Computed values

According to r2SCAN, La3 Sn7 in Cmmm has a near-Fermi-level density of states (DOS, window half-width ≈ 0.2 eV) of 0.489 states/eV per atom.
According to LDA, the Al4 Co1 La1(0 0 1) surface in Pmma (film thickness 6.9 Å) (remark: doubtful: it includes the strain energy of another functional's geometry) has a surface energy per unit area of 1.36 J/m².
At the PBEsol level, Ag3 Al4 in R3m shows a near-Fermi-level density of states (DOS, window half-width ≈ 0.2 eV) of 0.307 states/eV per atom.
At the r2SCAN level, the Bi1 I1 O2 Sr1(1 0 0) surface in Cmcm (film thickness 8.8 Å) shows a conduction band minimum below the vacuum level of 4.38 eV.
At the r2SCAN level, the (10-10) surface of Cs2MgCdBr6 in P-3m1 (19.7 Å film) shows an ionisation energy of 6.11 eV.
According to optB88-vdW, a 2D sheet of I6 Pb1 Sn1 in R3 (layer number N = 1) has a conduction band minimum below the vacuum level of 5.62 eV.
At the PBEsol level, the alpha-Ga2O3(0001) surface (film thickness 6.7 Å) shows an ionisation energy of 7.23 eV.
According to PET-OMAD-S (machine-learned potential), the Hf1 Ru2 Sc1(1 1 0) surface in P4/mmm (film thickness 9.1 Å) has a surface energy per unit area of 2.27 J/m².